{"compound": "indium-doped silicon (Fd-3m) with a substitutional dopant concentration of 7.7×10²⁰ cm⁻³ (1.56 at.%)", "system": "neutral dopants in a periodic supercell, undoped r2SCAN lattice parameters, without SOC", "method": "DFT-r2SCAN", "remark": "not checked against measurements", "energy shift upon doping of the lowest component of the split valence band maximum [eV]": -0.649, "spectral weight carried by the lowest component of the split valence band maximum [%]": 15, "shift of the second-lowest VBM sublevel (doped − undoped) [eV]": 0.198, "share of the valence-band-edge spectral weight in the second-lowest split level [%]": 83}
{"compound": "monoclinic β-Ga2O3 (C2/m) with 4.17% of the Ga atoms replaced by Si (1.6×10²¹ cm⁻³)", "system": "periodic supercell, dopant charge state q = 0, site next to 4 O, undoped r2SCAN cell parameters, site point group m, SOC not included", "method": "DFT-r2SCAN", "remark": "not checked against measurements", "energy shift upon doping of the lowest component of the split valence band maximum [eV]": -0.229, "spectral weight carried by the lowest component of the split valence band maximum [%]": 8, "shift of the second-lowest VBM sublevel (doped − undoped) [eV]": -0.057, "share of the valence-band-edge spectral weight in the second-lowest split level [%]": 37, "shift on doping of the third-lowest level into which the valence band edge splits [eV]": -0.007, "spectral weight of the third-lowest level into which the valence band edge splits [%]": 49}